Computed values

[r²SCAN+rVV10] one adsorbed Mo atom on a (111)-oriented Ag substrate compressed by 3% along both in-plane directions: d(ad–Ag), shortest, most stable site = 2.83 Å, vertical distance above the outermost atom of the clean surface, at the minimum-energy site = 2.27 Å, net Bader charge at the lowest-energy adsorption site = 0.38 e, size of the adatom's Hirshfeld spin moment at its lowest-energy binding site = 4.68 Bohr magnetons, E_hcp − E_fcc = 0.007 eV